Computed values

According to GGA-PBEsol, Pd3Mg7 (Im-3m) has a computed band gap of 0.00 eV.